{"formula": "CdI2-type VI2", "xc": "HSE06", "calculated least direct gap [eV]": 3.77}
{"formula": "Cs2SiS3", "sg": "#12", "xc": "r²SCAN+rVV10", "volume [Å³ per atom]": 32}
{"formula": "Mg2InTaO6", "sg": "R3", "case": "neutral Ta vacancy", "xc": "r²SCAN", "change of the net moment by a vacancy [μB]": 1}
{"formula": "Nd5Se2S2", "sg": "R-3m", "xc": "r²SCAN", "density [g/cm³]": 6.41, "energy above competing phases [meV/atom]": 47, "states at Fermi level [per eV per atom]": 0.60}